| Crystal | Symmetry | Case | Functional | Remark | Result |
|---|---|---|---|---|---|
| α-Al2O3 | R-3c | O-O pair (O_i–O_i), charge +2, spin 1, about C1 symmetry, nucleus: O with 4 Al at 1.84 to 2.03 Å, 5.64 Å from the atom with the most spin | DD-PBE0 on HSE06 geometries | - | ¹⁷O isotropic hyperfine coupling constant -9.89 MHz; ¹⁷O anisotropic hfi parameter (A∥ − a)/2 -5.46 MHz; CQ(¹⁷O) 2.42 MHz; net spin within the atom's Voronoi cell 0.058 electrons |
| L21 Ni2HfAl | - | grain-boundary-free, perfectly rough surfaces (p = 0), orientationally averaged | PBEsol + a Boltzmann size-effect model | not checked against measurements; its bulk resistivity comes from a calculation that missed its lab check | 295 K resistivity of a square nanowire, 5 nm × 5 nm cross-section 55.6 μΩ cm; 295 K resistivity of a square nanowire, 10 nm × 10 nm cross-section 45.2 μΩ cm; 295 K resistivity of a square nanowire, 20 nm × 20 nm cross-section 40.2 μΩ cm; 295 K resistivity of a square nanowire, 50 nm × 50 nm cross-section 37.4 μΩ cm |